First-principles data

compound	symmetry	case	theory	remark	result
BeHgGeSe4	I-4	Sb substituting for Ge, 1 in 5	BLYP	doubtful: it includes the strain energy of another functional's geometry	substitutional energy 0.83 eV
InSe3	P1, #1	freestanding sheet, number of layers: 2	HSE06+D3	doubtful	electron affinity (EA) 3.83 eV